DFT results

Task: estimate the DFT-LDA result for Zr3TeSe5 (space group Cm, #8).
Answer: D(E) averaged from about 0.4 eV below to about 0.4 eV above E_F 0.203 states/eV per atom

Task: estimate the r2SCAN meta-GGA result for a (110) surface slab of MoIr (about 10 Å thick ({100} on the underlying cubic axes), with Co for the outermost Ir).
Answer: calculated E_gap 0.00 eV

Task: estimate the r2SCAN meta-GGA result for MoNi2Al (space group P4/mmm, #123).
Answer: lattice parameter along the a axis 2.683 Å, c-axis lattice parameter 6.816 Å, volumetric mass density 8.134 g/cm3, mean distance to the closest neighbouring atom 2.501 Å and min. internuclear distance 2.449 Å

Q: What does HSEsol give for a (110)-oriented Cd2SPo surface (space group I-42d, #122) (4.4 Å film) (remark: doubtful: it includes the strain energy of another functional's geometry)?
A: The surface energy per unit area is 0.24 J m⁻².

Task: estimate the r2SCAN meta-GGA result for the (100) surface of InAu3Sn (space group Pmmn) (7.4 Å film).
Answer: D(E) averaged from about 0.2 eV below to about 0.2 eV above E_F 0.354 states/eV per atom

Task: estimate the optB88-vdW result for a (100)-oriented Y2PdGe2 surface (space group P4/mbm, #127) (6.8 Å film) (remark: doubtful).
Answer: D(E) averaged from about 0.2 eV below to about 0.2 eV above E_F 0.586 states/eV per atom

Q: What does BLYP give for the (10-10) surface of La3RuIn (space group P63/mmc) (6.5 Å film)?
A: The vacuum work function is 2.06 eV.

Q: What does HSE06 hybrid DFT give for a (001) surface slab of CsNaZnS2 (about 8 Å thick (on the ordered crystal's own axes))?
A: The calculated minimum direct band gap is 3.068 eV.

Q: What does vdW-DF2 give for a (100) surface slab of MnCo4Ni4 (about 11 Å thick (on the ordered crystal's own axes), with Pt for the outermost Ni)?
A: The magnetic moment is 1.24 Bohr magnetons per atom.

Q: What does r2SCAN meta-GGA give for dititanium carbide (Ti2C) (space group P-3m1, #164)?
A: The E_f is -0.75 eV per atom.

Task: estimate the HSE03 result for a (110)-oriented MnRhNiGa surface (space group F-43m, #216) (4.2 Å film).
Answer: vacuum work function 4.35 eV

Task: estimate the r2SCAN meta-GGA result for K2TlInAu4I8 (space group P222, #16).
Answer: E_f -0.74 eV per atom